Computed values

When YAgSTe (space group Pmm2) (+1% biaxial strain in the (001) plane) is calculated with WC, the computed E_g^dir is 0.630 eV.

We ran HSE06@PBE on Au2O3 (space group Fdd2) and found that its computed E_g^dir is 2.638 eV.

When tetragonal SrZrO3 is calculated with HSE06 hybrid DFT, the computed E_g^dir is 5.237 eV.

We ran GW (G0W0@PBE) on ordered Hf0.5Zr0.5O2 (space group P-4m2) and found that its computed E_g^dir is 5.996 eV.